According to MACE-MPA-0 (machine-learned potential), BaO₄PbV (space group Cmcm) (remark: doubtful: the cell and its end members may not have kept one structure) has an energy of mixing from Ba2VO4 and Pb2VO4 in the I4/mmm structure of -4.769 meV/atom.